Simulation summary

According to r2SCAN + spin-orbit coupling, negative charge carriers (e⁻) in cubic lutetium rhodium carbide LuRh3C [Pm-3m, cubic] (remark: The undoped crystal's own electrons and holes change the coefficient by 10 μV/K or more up to 10²¹ per cm³ at 300 K, up to 10²¹ at 600 K and up to 10²¹ at 900 K, and the second set's often at heavier doping and lower temperature too. Those values, of which some even have their sign reversed, hang on the overlap, and on giving electrons and holes the same relaxation time. r2SCAN can close a real gap. HSE06 gives these bands no gap) has a Seebeck coefficient (1e+18 cm⁻³ doping, 300 K) of -11 μV K⁻¹, a Seebeck coefficient (1e+19 cm⁻³ doping, 300 K) of -11 μV K⁻¹, a Seebeck coefficient (1e+20 cm⁻³ doping, 300 K) of -14 μV K⁻¹ and a Seebeck coefficient (1e+21 cm⁻³ doping, 300 K) of -18 μV K⁻¹.
According to DFT-r2SCAN, monoclinic YSeF (yttrium selenide fluoride) [P21/m, monoclinic] has an E_hull of 12 meV/atom, an E_coh per atom of 5.71 eV atom⁻¹ and a ρ of 4.83 g/cc.
According to r2SCAN + spin-orbit coupling, holes in YHfSbO6 [P-31c] (remark: The holes are so heavy that they may hop rather than move in bands, which the calculation assumes) has a Seebeck coefficient (1e+18 cm⁻³ doping, 600 K) of 872 μV K⁻¹, a Seebeck coefficient (1e+19 cm⁻³ doping, 600 K) of 674 μV K⁻¹, a Seebeck coefficient (1e+20 cm⁻³ doping, 600 K) of 475 μV K⁻¹ and a Seebeck coefficient (1e+21 cm⁻³ doping, 600 K) of 276 μV K⁻¹.
At the DFT-r2SCAN level, trigonal BiGeSbO6 [P312, trigonal] shows a dν/dP of the highest-wavenumber mode of 4.6 cm-1/GPa, a Grüneisen parameter of the highest-frequency mode of 1.01, a minimum Grüneisen coefficient of vibrational modes with wavenumbers of at least 50 cm-1 of 0.0 and a volumetric elastic modulus of 153 GPa.
According to DFT-r2SCAN, tetragonal niobium nitride Nb4N5 [I4/m, tetragonal] (at T = 300 K) has a third-order anharmonic force in classically sampled thermal configurations as a percent of the harmonic force of 14, a percentage contribution of four-phonon processes to the scattering of heat-carrying phonons of 8 and a percentage of κ_lat carried by phonon coherences of 1.
According to r2SCAN+rVV10, monoclinic BaSiP2 [C2/c, monoclinic] (at T = 300 K) has an a-axis phonon thermal conductivity κ_ph of 1.3 W/m·K, a phonon thermal conductivity along b of 1.3 W/m·K and a LTC along the c-axis of 0.69 W/m·K.
According to DFT-r2SCAN, tetragonal barium hafnium oxide Ba4Hf3O10 [I4/mmm, tetragonal] has an effective LO phonon energy ħω_LO of 64 meV.
According to r2SCAN+rVV10, rhombohedral SnSe2 (stannic selenide) [R-3m, rhombohedral] (at T = 600 K) has an a-axis phonon thermal conductivity κ_ph of 4.8 W/m·K, a phonon thermal conductivity along b of 4.8 W/m·K and a LTC along the c-axis of 0.83 W/m·K.
According to HSE06 + spin-orbit coupling, tetragonal indium gallium arsenide In2GaAs3 [I-4m2, tetragonal] has an intrinsic carrier density at room temperature of 7.4e+13 cm^-3, an intrinsic carrier density at 600 K of 3.4e+16 cm^-3 and an intrinsic carrier density at 900 K of 3.7e+17 cm^-3.
At the DFT-r2SCAN level, orthorhombic palladium sulfide Pd3S [Cmcm, orthorhombic] shows an average on-site force constant of Pd of 122 N/m and an average on-site force constant of S of 171 N/m.
At the DFT-r2SCAN level, TlSrVO4 [P212121] (at 300 K) shows a lattice heat conductivity of 0.89 W/m·K, a κ_L (isotopically pure) of 0.89 W/m·K, a κ_lat (grain size 100 nm) of 0.80 W/m·K, a phonon thermal diffusivity of 0.42 mm²/s, a volumetric heat capacity at constant volume of 2.10 MJ/(m³ K) and a heat-capacity-weighted anharmonic phonon linewidth as a percentage of frequency of 4.5.
At the r2SCAN+rVV10 level, tetragonal silver mercury gallium selenide AgHg2GaSe4 [I-42m, tetragonal] shows a per cent change in a-axis length for a unit-cell volume change of 1 per cent of 0.29 and a percentage change in lattice constant c for a volume change of 1% of 0.43.